DFT results

When orthorhombic GdMg2Cu(0 0 1) surface in Cmcm is calculated with DFT-r2SCAN, the E_vac − EF is 3.37 eV.

When hexagonal NiSn(11-23) surface in P63/mmc (spin-unpolarized) is calculated with DFT-r2SCAN, the γ_surf is 1.27 J/m².

We ran DFT-r2SCAN on cubic HoPt7(1 1 1) surface in Fm-3m (remark: on the HoPt3 side of (111), next to Ho and Pt) and found that its N2 dissociation barrier relative to the adsorbed molecule at the r2SCAN level is 2.88 eV, its activation barrier Ea for dissociative adsorption of N2(g) calculated with the r2SCAN functional is 2.52 eV, its energy of dissociatively adsorbed N2 with adjacent fragments, using the r²SCAN functional is 2.33 eV and its ETS(N2 dissociation, r²SCAN) is 2.522 eV.

When TlSrVO4 in P212121 is calculated with derived from a search for surface states (r2SCAN), the surface-to-bulk band gap ratio (semilocal DFT) is 97 %.